Computed values

Task: estimate the optB88-vdW//rev-vdW-DF2 result for the reaction CuCl* + Al* → AlCl* + Cu* on Cu(111) (remark: this method puts whole depositions too far uphill).
Answer: ΔE of reaction with adsorbates at infinite separation -0.83 eV

Task: estimate the ωB97M(2) with measured sublimation enthalpies and rev-vdW-DF2's formation energy of the solid result for the reaction Ir(EtCp)(cod)(g) + SiHCl3(g) + 7/2 H2(g) → IrSi(s) + cyclo[C(CHCH3)CHCHCHCH](g) + 2 C2H4(g) + C2H2(g) + 2 CH4(g) + 3 HCl(g) (cod: 1,5-cyclooctadiene) (remark: the same calculation in ωB97M-V missed its lab check).
Answer: 298 K reaction enthalpy 3.99 eV

Task: estimate the LDA on r2SCAN+rVV10 geometries result for a substrate-free TiO2 film (tetragonal rutile, P42/mnm) with (100) orientation and 6 layers of cations (2×2 lateral supercell (A = 54 Å²), top and bottom surfaces each carrying 8 H2O) (remark: the same calculation in r2SCAN+rVV10 missed its lab check).
Answer: specific surface energy (mean of both faces, relative to the crystal and free H2O at 0 K) -1.76 J/m² and mean H2O uptake energy per molecule, relative to the adsorbate-free film (negative if downhill) -1.197 eV

Task: estimate the r2SCAN ΔSCF on r2SCAN+rVV10 geometries result for a surface Si atom (bonded to 3 Si, and to Cl of the adsorbate; 1.6 Å below the adsorbate-free surface's top heavy atom) beside reacted BCl3 (split into BCl2HO (with OH from the slab, with no bond to the surface) and Cl (on Si)) on Si(100)-(2×1) with one OH and one H coadsorbed on each dimer in a non-alternating arrangement along the row (coverage 0.85 × 10¹⁴ cm⁻²) (remark: its lab check passed, but had no case like this; other products may be lower).
Answer: binding energy Eb of the silicon 2p3/2 level with respect to the vacuum level of the surface without adsorbates (calibrated to one measured line) 104.64 eV, Si 2p3/2 relative binding energy (substrate line set to zero) 1.07 eV, initial-state component of the Si 2p3/2 binding energy shift with respect to the substrate line 0.84 eV and final-state relaxation term in BE(Si 2p3/2) − BE(substrate Si 2p3/2) 0.23 eV

Task: estimate the scalar-relativistic Hartree-Fock result for a neutral Sr atom interacting with a neutral Ba atom in vacuum (lowest-energy electronic solution found, classical scattering integral over the repulsive part of the pair potential, energy as ECM) (remark: not checked against measurements).
Answer: cross section for momentum transfer at an energy of 100 eV 6.32 Å², cross section for momentum transfer at an energy of 300 eV 3.73 Å², cross section for momentum transfer at an energy of 1000 eV 1.93 Å² and cross section for momentum transfer at an energy of 3000 eV 1.02 Å²

Q: What does rev-vdW-DF2 give for COOH on Mo(110) with 8.9 preadsorbed Cl atoms per nm² (1.12 nm² surface supercell) (remark: the layer rearranges into a higher form than its reference, and a lower one may exist)?
A: The q_ads (Bader) is -0.73 e, the ΔΦ (after minus before adsorption) is 0.00 eV and the ω_max of the adsorbate (harmonic) is 3530 cm⁻¹.

Q: What does r2SCAN-D4//ωB97X-D3(BJ) give for the reactant complex of the gas-phase ligand exchange Sn(N(CH3)2)4 + AlH3 → SnH(N(CH3)2)3 + AlH2(N(CH3)2) (S = 0) (remark: not checked against measurements)?
A: The enthalpy relative to the separated reactants at 298 K is -149.8 kJ mol⁻¹.

Q: What does ωB97M-V//ωB97X-D3(BJ) give for the gas-phase dissociative electron attachment e⁻ + RuH2(CO)2 → RuH(CO)2 + H⁻ (remark: not checked against measurements)?
A: The thermochemical onset at 0 K is 2.14 eV.

Task: estimate the r2SCAN result for a Mg substitutional on In next to a Si substitutional on In in bixbyite indium(III) oxide in Ia-3, No. 206 (charge state 0, at the In site coordinated by 6 O at 2.13–2.23 Å) (remark: such values missed their lab check).
Answer: initial-state O 1s core-level binding energy shift relative to the pristine crystal for an atom 1.1 Å from the defect center -0.27 eV, initial-state O 1s core-level binding energy shift relative to the pristine crystal for an atom 2.4 Å from the defect center -0.38 eV, initial-state O 1s core-level binding energy shift relative to the pristine crystal for an atom 2.5 Å from the defect center 0.38 eV, initial-state O 1s core-level binding energy shift relative to the pristine crystal for an atom 2.6 Å from the defect center 0.39 eV, oxygen 1s initial-state core-level shift (CLS) in binding energy with respect to the pristine crystal, for the one atom with the lower value among 2 inequivalent types 2.7 Å from the center of the defect -0.44 eV and initial-state O 1s core-level shift (CLS, binding-energy scale) from pristine bulk for one atom in the shell 2.7 Å from the defect center, higher in value of the shell's 2 site classes -0.27 eV

Task: estimate the RPBE result for a N3≡Ga• dangling bond near the SiO2/GaN polar-face interfaces (0.7 Å into the GaN from interface 1, the Ga face, (0001), of GaN against SiO2, total charge 0, reaction: Ga• + H2O → Ga-OH + H) (remark: one path at one site in one model; the released atom ends up bonded, not free; the end is hardly a minimum; the end differs between HSE06 and r2SCAN; not checked against measurements).
Answer: energy of the reaction-path end point relative to the neutral dangling bond and H2O at infinite separation 1.05 eV

Q: What does HSE06 (relaxed in HSE06) give for an interstitial O2 molecule in amorphous InGaZnO4 (at a site beside a void where it rests at charge 0 as a triplet O2 molecule, with O bonded to no metal, and O bonded to no metal) (remark: a learned potential made the glass; not checked against measurements, and a related check on crystals missed; one site in one model; includes a lasting rearrangement of the glass)?
A: The transition level (0/2-) below Ec is 0.44 eV, the acceptor level (0/-) below Ec is 0.41 eV and the double acceptor level (-/2-) below Ec is 0.47 eV.

Task: estimate the RPBE//rev-vdW-DF2 result for SiH2OC(CH3)(CHC(CH3)(O))* → acac* + SiH2* on the Si-terminated PtSi(011) surface (b < a < c) (acac: acetylacetonate) (remark: not checked against measurements).
Answer: ΔE of reaction with adsorbates at infinite separation 0.14 eV

Q: What does rev-vdW-DF2//r2SCAN+rVV10 give for the reaction Ru(chd)(CO)2* + H2 → RuH(CO)2(chd·H)* on amorphous SiO2 with 4.1 OH per nm², carrying the product of Ru(chd)(CO)3 → Ru(chd)(CO)2* + CO (1.45 nm² surface unit cell) (remark: not checked against measurements; one patch of a glass that a learned potential made; the precursor's own reaction is doubtful; the slab has a lower form)?
A: The barrier height measured from the adsorbed state is 1.41 eV, the apparent activation energy relative to the separated reactants is 1.42 eV and the reaction energy from the separated reactants to the adsorbed products is -0.04 eV.

Task: estimate the r2SCAN+rVV10 result for the short-circuited W(110)/Pca2_1-Hf0.5Zr0.5O2(001)/W(110) heterostructure (8 cation planes thick, ordered alloy, bcc W strained to fit the film, abrupt single-domain model, polarization counted from cubic fluorite, with 1/2 H added for each outermost cation at its top interface, polarized toward the top interface, at the interface that the polarization points toward) (remark: not checked against measurements).
Answer: number of contacts per unit area between film Zr and electrode W atoms 13.9 per nm², d_min(Zr_film–W_electrode) 2.82 angstrom, avg. contact length, film Zr to electrode W 3.23 angstrom, number of contacts per unit area between film Hf and electrode W atoms 13.9 per nm², d_min(Hf_film–W_electrode) 2.87 angstrom and avg. contact length, film Hf to electrode W 3.27 angstrom

Task: estimate the PBEsol result for gadolinium-doped TiO2 anatase with interstitial hydrogen (1 Gd in place of Ti and 1 H_int in 8 formula units) (energetically preferred among sampled configurations, mechanically free, P1 structure, axes a ≤ b of the anatase parent cell) (remark: not checked against measurements; includes local shifts around the defects).
Answer: average Ti polar off-centering along a 0.020 angstrom, average Ti polar off-centering along b 0.040 angstrom and mean polar off-centring of titanium along the c axis 0.044 angstrom

Task: estimate the DD-r2SCAN result for Au in an interstitial position in beta-silicon nitride in P6_3/m, No. 176 (net magnetization 1 μB (q = -2), 0 μB (q = -3)) (remark: one charge is never the lowest (negative U)).
Answer: configuration-coordinate difference ΔQ between the q = -2 and q = -3 equilibrium geometries 1.42 amu^½ Å and maximum atomic displacement between charge states -2 and -3 0.13 angstrom

Task: estimate the HSE06 result for a F substitutional on O in monoclinic zirconium dioxide in P2_1/c, No. 14 (three-coordinate oxygen site, defect charge +1).
Answer: minimum fluorine–zirconium separation r_min 2.15 angstrom, spring constant for stretching between fluorine and the closest zirconium atom 3.9 eV/Å², F–Zr distance to the 2nd nearest Zr atom 2.20 angstrom, radial F–Zr force constant kr (2nd closest neighbouring Zr atom) 2.3 eV/Å², interatomic distance r(F–Zr) to the 3rd closest Zr atom 2.31 angstrom and F–Zr bond-stretching force constant k (3rd closest Zr atom) 1.0 eV/Å²

Task: estimate the r2SCAN+rVV10 result for a vacuum-separated HfO2 (101) slab containing 5 cation planes and constructed from the tetragonal structure (space group P42/nmc) (3 adsorbed NH3 per face per 45 Å² surface unit cell, indices based on a 3.6 × 3.6 × 5.2 Å unit cell) (remark: not checked against measurements; it may have no barrier to the lower form; only metastable).
Answer: specific surface energy (mean of both faces, relative to the crystal and free NH3 at 0 K) 0.37 J/m², E_rel w.r.t. monoclinic P21/c bulk and NH3(g) at 0 K 230.5 meV per cation, mean NH3 uptake energy per molecule, relative to the adsorbate-free film (negative if downhill) -1.106 eV and E − E_min (E_min: lowest energy found for this film) 5 meV per cation

Q: What does unimolecular rate theory on r2SCAN-D4//PBE0-D3(BJ) give for gaseous WOCl4 (10 Pa partial pressure, N2 buffer gas at 100 Pa) (remark: the same calculation in ωB97M-V missed its lab check on main-group rates)?
A: The upper-limit log10 k_tot (k_tot in s⁻¹), single-step unimolecular dissociation, all channels, 100 °C is -24.6, the upper-limit log10 k_tot (k_tot in s⁻¹), single-step unimolecular dissociation, all channels, 200 °C is -15.8, the upper-limit log10 k_tot (k_tot in s⁻¹), single-step unimolecular dissociation, all channels, 300 °C is -10.2, the upper-limit log10 k_tot (k_tot in s⁻¹), single-step unimolecular dissociation, all channels, 400 °C is -6.5 and the T(k_tot,upper = 0.01 s⁻¹) for one-step unimolecular decomposition is 600 °C.

Task: estimate the DD-RSH-CAM result for a Mo substitutional on Y in cubic yttria (at the 8a Wyckoff position with 6 O nearest neighbours, average distance 2.28 Å).
Answer: emission bandwidth at 300 K for electron capture by a center of charge +2 0.76 eV

Task: estimate the r2SCAN+rVV10 on rescaled rev-vdW-DF2 geometries result for substitutional Ni on one Si site 4.5 Å below the Si-terminated CoSi2(111) surface (remark: the same calculation in rev-vdW-DF2 missed its lab check on pure metals; the thin clean slab is slightly more stable with its upper planes slid).
Answer: substitution energy E_sub (Ni from FM bulk Ni, Si to bulk Si) 0.89 eV and energy change on moving the impurity to this site from an equivalent site 6.1 Å below the surface -0.01 eV

Task: estimate the TASK result for a regular Si-Si bond with added NH near the interface of nitrided SiO2 on Si(001) (in the silicon, 1.2 Å away from interface 1) (remark: one site in one model; shallow levels aren't counted; a lower structure may be missing).
Answer: equilibrium charge state for any Fermi level position in the Si gap 0.00 e

Task: estimate the B2GP-PLYP-D3(BJ)//ωB97X-D3(BJ) result for the gas-phase dissociative electron attachment e⁻ + Ru(EtCp)(CO) → Ru(CO) + EtCp⁻ (remark: not checked against measurements).
Answer: thermochemical onset at 0 K 2.08 eV

Task: estimate the rev-vdW-DF2//r2SCAN+rVV10 result for the reaction SiHCl(g) → SiHCl* (addition to dangling bonds; one Si atom bonds to the bare site) at a bare C atom at a step's edge on H-covered 4H-SiC(0001) with bilayer steps, apart from the reacting sites (neighbouring C atom carrying H, lateral cell area 2.62 nm²) (remark: not checked against measurements).
Answer: ΔE_rxn from the separated reactants to the product -2.28 eV

Q: What does rev-vdW-DF2 give for SiOC(CH3)(CHC(CH3)(O))/NiSi2(111) (Si-terminated)?
A: The shortest O–Si bond length between adsorbate and surface is 1.70 angstrom, the shortest C–Si bond length between adsorbate and surface is 2.02 angstrom, the nearest-neighbour distance from adsorbate Si to surface Si is 2.38 angstrom, the shortest Si–Ni bond length between adsorbate and surface is 2.47 angstrom, the longest C-C bond length in the adsorbate is 1.53 angstrom and the maximum C–O bond distance in the adsorbate is 1.44 angstrom.

Q: What does ωB97M-V//ωB97X-D3(BJ) give for the gas-phase dissociative ionization e⁻ + MoO2I → MoOI + O⁺ + 2 e⁻ (remark: not checked against measurements)?
A: The thermochemical onset at 0 K is 19.82 eV.

Task: estimate the harmonic transition-state theory on r2SCAN+rVV10//rev-vdW-DF2 result for HCO* → CH* + O* on Al/Ir-terminated IrAl(110) (remark: the same calculation in rev-vdW-DF2 missed its lab check on barriers).
Answer: base-10 logarithm of the forward reaction rate constant in s⁻¹ at 200 °C 1.6, base-10 logarithm of the forward reaction rate constant in s⁻¹ at 300 °C 3.6, base-10 logarithm of the forward reaction rate constant in s⁻¹ at 400 °C 4.9 and common logarithm of the rate constant of the back reaction in s⁻¹ per site, at 300 °C and unit coverages 2.4

Task: estimate the HSE06 result for a Gd substitutional on Si in silicon carbodiimide nitride in Aea2, No. 41 (remark: not checked against measurements).
Answer: minimum stable charge state -1 e

Q: What does harmonic transition-state theory on r2SCAN+rVV10//rev-vdW-DF2 give for Ti(NH3)F2* → Ti(NH2)F2* + H* on N/Ti-terminated TiN(100) (remark: the same calculation in rev-vdW-DF2 missed its lab check on barriers; the barrier may be too low, as DFT didn't follow the whole path)?
A: The base-10 logarithm of the forward reaction rate constant in s⁻¹ at 200 °C is 6.5, the base-10 logarithm of the forward reaction rate constant in s⁻¹ at 300 °C is 7.5, the base-10 logarithm of the forward reaction rate constant in s⁻¹ at 400 °C is 8.2 and the common logarithm of the rate constant of the back reaction in s⁻¹ per site, at 300 °C and unit coverages is 4.2.

Task: estimate the PBE0-D3(BJ)//ωB97X-D3(BJ) result for the gas-phase dissociative electron attachment e⁻ + ZrCpF2 → ZrCpF + F⁻ (remark: not checked against measurements).
Answer: thermochemical onset at 0 K 3.30 eV

Task: estimate the HSE06+rVV10 on r2SCAN+rVV10 geometries result for 1H-MoS2 monolayer, free-standing, with one top-side S point vacancy and one Ca atom (at the site where it settles coming from above, 80 atoms per repeat unit of the sheet).
Answer: E_HOMO − E_vac (atom side) -5.32 eV and lowest unoccupied level relative to vacuum on the atom side -3.87 eV

Q: What does rev-vdW-DF2 give for Pt_6 on α-Al2O3(0001) with 15.3 μ-OH per nm² (hydroxylated surface) (putative global minimum, unreacted with the surface) (remark: the same calculation in r2SCAN+rVV10 missed its lab check; the program warned about an electronic state)?
A: The Eb = (E_slab + n E_atom − E_cluster/slab)/n is 3.88 eV.